{"formula": "trigonal ZrPtS2Se2", "sg": "#156", "xc": "PBE+D3(BJ)", "energy of formation [eV/atom]": -1.00}
{"formula": "monoclinic AlGaNP", "sg": "#7", "xc": "SCAN", "density of states within about 0.4 eV of the Fermi level [states/eV per atom]": 0.052}